Computed values

* rhombohedral bismuth iron oxide: r2SCAN+U, with HSE06's ε∞ highest zone-centre phonon wavenumber with the longitudinal-optical (LO) correction 654 cm-1, birefringence Δn at zero frequency 1.856